First-principles data

compound & space group & system & functional & result \\
\hline
Ac$_{3}$AlO$_{6}$ & Cmc2$_{1}$ & - & DD-r2SCANH with spin-orbit coupling & theoretical bandgap 6.25 eV \\
SrCu$_{2}$Si$_{2}$(102) surface & I4/mmm & - & DFT (PBEsol) & work function φ 3.26 eV \\
Ca$_{2}$LaYGa$_{2}$O$_{8}$ & P2$_{1}$/m & - & DFT (r2SCAN) & G 51 GPa; elastic modulus (E) 135 GPa \\
VSi$_{2}$O$_{6}$ & P-1 & element: Li & derived from the filling of voids (a learned potential's choice of filling) & gravimetric capacity when filled with Li 65 mAh/g \\